First-principles data

formula & case & method & remark & shortest bond length S-O [Å] & longest bond length S-O [Å] & bond length S-C [Å] & hydrogen-bond length from H to its acceptor (accepted from O) [Å] & height above the adsorbate-free surface's top heavy atom [Å] \\
\hline
O/TiN(111) (1 ML in bulk-continuation N sites, 1/3 of the O present as OH) & S atom (in CH3O3S, which has no bond to the surface; bonded to 3 O and C; accepting an H bond from O) of reacted MeSO3H (split into CH3O3S (with no bond to the surface) and H (on O)), coverage = 1.08/nm2 & r2SCAN+rVV10 & an idealized termination; other products may be lower & 1.46 & 1.50 & 1.76 & 2.22 & 2.8 \\